Simulation summary

Formula, System, Theory, Remark, Initial-state O 1s core-level binding energy shift relative to the O average in the defect-free film [eV], "O 1s BE shift (initial state only, same atom, defective minus pristine) [eV]"
InGaZnO4 quenched into the amorphous state at 3 K ps⁻¹, "O atom (neighbours In at 2.10 Å (which has 5 O), In at 2.14 Å (6 O), In at 2.15 Å (6 O); 2.76 Å from the defect) at an O vacancy holding one H (charge +1; as H on metal; the missing O was bonded to 2 In and 1 Ga; nearest metals Ga at 1.9 Å, In at 2.0 Å, In at 2.4 Å, Ga at 3.3 Å and Zn at 3.4 Å)", r²SCAN, "not checked against measurements; a learned potential made the glass; without the cell's charged background, about 0.2 eV higher per unit of positive charge; with the core hole its sign may differ", -0.13, 0.33